First-principles data

rev-vdW-DF2//r2SCAN+rVV10 run on α-cristobalite SiO2(101) at a hydroxyl coverage of 4.9 nm⁻² (one OH per silanol Si), reaction O-SiHMe2* + H2O → O-SiMe2(OH)* + H2 (co-reactant's ligand exchange; following O-H* + SiH2Me2 → O-SiHMe2* + H2; the grafted Si is bonded to one O of the surface), 1.63 nm² supercell (remark: r2SCAN+rVV10 missed its lab check on barriers) finished: activation energy from the adsorbed state = 1.44 eV, E_TS relative to the separated reactants = 0.79 eV, backward activation energy from the adsorbed product complex = 2.21 eV